Task: estimate the scalar-relativistic Hartree-Fock result for an isolated Kr⁰–Nb⁰ atom pair (lowest-lying state found, measured from the free-atom dissociation limit) (remark: not checked against measurements).
Answer: potential energy of interaction with the atoms 2.2 Å apart 2.566 eV, potential energy of interaction with the atoms 2.4 Å apart 1.256 eV, potential energy of interaction with the atoms 2.6 Å apart 0.646 eV and potential energy of interaction with the atoms 2.8 Å apart 0.365 eV

Task: estimate the HSE06 on r²SCAN geometries result for an In atom (bonded to 5 O at 2.04 to 2.42 Å) in amorphous In-Ga-Zn oxide (In:Ga:Zn = 2:2:1) (defect-free, quenched sample 5) (remark: such values missed their lab check, which had only other elements; a learned potential made the glass).
Answer: ¹¹⁵In quadrupole coupling C_Q (eQV_zz/h) -361 MHz

Q: What does ωB97M-V//r²SCAN+rVV10 give for HexSH adsorbed on 4H-SiC(0001), with one OH on each top Si atom (coverage 0.56 per nm², intact) (remark: not checked against measurements; an idealized termination)?
A: The E_ads (negative for stable adsorption) is -0.66 eV.

Q: What does PBE0-D3(BJ)//ωB97X-D3(BJ) give for the gas-phase dissociative electron attachment e⁻ + Ti(MeCp)F3 → TiF3⁻ + MeCp (remark: not checked against measurements)?
A: The 0 K thermochemical threshold energy is 2.17 eV.

Task: estimate the rev-vdW-DF2 result for an ordered monolayer of the sulfonic acid C12H26O3S (R-SO3H → RSO3* + H*, R = dodecyl, H* on a surface anion) on adsorbate-free α-Al₂O₃(0001) (areal density 2.56 nm⁻², 1-molecule supercell) (remark: not checked against measurements).
Answer: per-molecule reaction energy ΔE_r (from the uncoated surface and gaseous reactant, ΔE_r < 0 favorable) -3.72 eV and monolayer formation energy per unit area from the uncoated surface and the gas (negative if favourable) -9.5 eV/nm²

Q: What does LAK on r²SCAN geometries give for a Zn atom (bonded to 4 O at 1.90 to 2.11 Å) in a-InGaZnO (In:Ga:Zn = 1:1:2) (non-defective cell, melt-quench realization 2) (remark: such values missed their lab check; a learned potential made the glass)?
A: The nuclear quadrupole coupling constant C_Q of ⁶⁷Zn is 39.7 MHz.

Task: estimate the PBE0-D3(BJ)/SMD//B3LYP-D4 result for the aqueous cleavage of the Si-Si bond of SiF-Si across the dimer of a nine-atom cage cut from Si(100) and capped with H (a cluster model of silicon) by HF (3 additional explicit H₂O, etchant at 1 mol L⁻¹, associative reaction path) (remark: this method missed its lab check; in ωB97M-V/SMD it lies below a neighboring minimum, so is no barrier from that side).
Answer: G(TS3, H transfer) − G(isolated reactants) at 25 °C 58.9 kJ mol⁻¹

Task: estimate the B3LYP-D4/C-PCM with no outer waters result for [Zn(C₂H₈N₂)(H₂O)₄]²⁺ in aqueous solution (octahedral, singlet, ligand bound by 2 amine N; ligand, in any protonation state: ethylenediamine).
Answer: Zn–N(amine) bond length 2.126 angstrom, shortest bond distance between zinc and an aqua ligand 2.161 angstrom and longest Zn–OH2 bond length 2.194 angstrom

Task: estimate the LAK on r²SCAN geometries result for an O atom (bonded to 2 In and 1 Zn; 2.88 Å from the defect) at interstitial H (charge -1; as a hydroxyl; nearest metals Zn at 2.7 Å, In at 2.7 Å, Ga at 3.0 Å, Ga at 3.1 Å and In at 3.2 Å) in InGaZnO₄ (amorphous, low density, 5.24 g/cm³) (remark: such values missed their lab check; a learned potential made the glass; metals trap two of the electrons, and in HSE06 such forms are almost never as stable as charge +1; includes a lasting rearrangement of the glass).
Answer: nuclear quadrupole coupling constant C_Q of ¹⁷O 5.16 MHz

Task: estimate the rev-vdW-DF2 result for a single Ge-for-Ta substitution 3.3 Å under the terminating Si plane of TaSi₂(10-12) (remark: metastable, as a structure with a displaced host atom lies lower).
Answer: signed vertical distance of Ge above the clean slab's top atoms -3.16 angstrom, displacement Δr of Ge from its nominal lattice site 0.66 angstrom, nearest-neighbor Ge–Si distance 2.50 angstrom, nearest-neighbor Ge–Ta distance 2.83 angstrom, AIM atomic charge q_Ge -0.22 e and maximum atomic displacement d_max in the host 0.33 angstrom

Task: estimate the HSE06 (relaxed in HSE06) result for interstitial H in amorphous Ga-Zn-O with an Ga/Zn atomic ratio of 1/1 (realization no. 1 of the 162-atom cell, electron chemical potential at the CBM, atomic reference ½H₂) (remark: a learned potential made the glass; not checked against measurements).
Answer: minimum formation energy among the sites for charge +1 -0.41 eV and formation energy E_f at the most favorable site for charge -1, with the -1 state restricted to the hydride -0.21 eV

Q: What does PBEsol on HSE06 geometries give for a pair made of the H interstitial and a lattice vacancy in diamond cubic Si (Fd-3m, #227) (charge 0, spin 1/2, about Cs symmetry, nucleus: Si with 4 Si at 2.36 Å, 5.9 Å from the atom with the most spin, mean of 2 alike)?
A: The Voronoi spin population of the atom is 0.017 electrons.

Task: estimate the PBEsol ΔSCF on r²SCAN+rVV10 geometries result for a surface O atom (bonded to Si, and to Sn of the adsorbate; accepting an H bond from O; 0.1 Å above the adsorbate-free surface's top heavy atom) beside reacted Sn(NMe2)4 (turned into C8H26N4Sn (with H2 from the slab, on O)) on α-SiO₂(0001) (quartz) with 9.7 geminal Si–OH groups per nm² (adsorbate coverage of 0.70 per nm²) (remark: its lab check passed, but had no case like this; other products may be lower).
Answer: O 1s BE (vs. E_vac of the adsorbate-free surface, one-point calibration to experiment) 537.23 eV and O 1s BE shift from the substrate signal -0.75 eV

Task: estimate the r²SCAN+rVV10 result for Fe/h-BN free-standing monolayer with a pentagon-heptagon grain boundary, tilt angle 21.8°, homoelemental N-N bonds (one Fe atom) (remark: this method missed its lab check).
Answer: −ΔE_ads at the most stable site, relative to the free atom 1.62 eV, energy at the top of the pass-through barrier, relative to the atom far from the sheet 0.28 eV, E_f at the lowest-energy site (μ_Fe = bulk Fe) 3.26 eV, energy of the penetration transition state referenced to bulk Fe 5.17 eV, relative energy of the deepest site (zero: adatom on pristine sheet) -1.23 eV and saddle-point energy for permeation through the sheet, relative to an adatom on the pristine sheet 0.68 eV

Task: estimate the rev-vdW-DF2 result for Ru(CO)₂/Ru(10-11).
Answer: minimum Ru-Ru bond length between adsorbate and surface 2.53 angstrom, closest C(ads)–Ru(surf) contact 1.95 angstrom, closest O(ads)–Ru(surf) contact 2.22 angstrom, r_max(Ru–C), adsorbate-internal bonds 2.40 angstrom, length of the Ru–O bond in the adsorbed state 2.13 angstrom and length of the C–O bond in the adsorbed state 1.25 angstrom

Q: What does scalar-relativistic CCSD(T) give for an isolated Ga⁰–Rb⁰ atom pair (lowest state found, head-on (180° c.m. scattering), c.m. energies) (remark: not checked against measurements)?
A: The minimum approach distance at an energy of 1000 eV is 0.608 angstrom and the minimum approach distance at an energy of 3000 eV is 0.4226 angstrom.